Computed values

1. W2Ru5Ni (Amm2): r2SCAN crystal density 14.14 g/cm³, average nearest-neighbor distance 2.650 Å, cell parameter a 4.300 Å, b 5.441 Å, lattice constant c 9.355 Å, mean Ni-site bond distance (CN = 12) 2.674 Å
2. UMo2 (Cmcm): r2SCAN crystal density 12.98 g/cm³, average nearest-neighbor distance 2.665 Å, cell parameter a 6.065 Å, b 8.925 Å, lattice constant c 8.126 Å, mean distance between the Mo site and its first-shell neighbors 2.831 Å
3. Al2Rh2Si (P-3m1): r2SCAN crystal density 6.471 g/cm³, average nearest-neighbor distance 2.494 Å, cell parameter a 4.057 Å, lattice constant c 5.182 Å, mean Rh-site bond distance (CN = 11) 2.616 Å
4. AuBiCuSn2 (P3m1): PBEsol crystal density 10.19 g/cm³, average nearest-neighbor distance 2.718 Å, cell parameter a 4.095 Å, lattice constant c 7.932 Å, mean Bi-site bond distance (CN = 11) 3.474 Å
5. AgGaSO (P1), P1 order with 55% unlike pairs: r2SCAN crystal density 5.481 g/cm³, average nearest-neighbor distance 2.104 Å, cell parameter a 5.793 Å, b 6.216 Å, lattice constant c 7.667 Å
6. CoFe2Pt (P-6m2): PBEsol crystal density 12.30 g/cm³, average nearest-neighbor distance 2.496 Å, cell parameter a 2.637 Å, lattice constant c 8.195 Å, mean Pt-site bond distance (CN = 12) 2.648 Å
7. Al2C3Hf2 (C2/m): r2SCAN crystal density 8.431 g/cm³, average nearest-neighbor distance 2.078 Å, cell parameter a 10.81 Å, b 3.235 Å, lattice constant c 5.289 Å, angle β between the conventional lattice vectors a and c 107.8 degrees
8. CrMoO6 (P4/mmm): r2SCAN crystal density 3.981 g/cm³, average nearest-neighbor distance 1.833 Å, cell parameter a 3.716 Å, lattice constant c 7.371 Å, mean Cr-site bond distance (CN = 6) 1.836 Å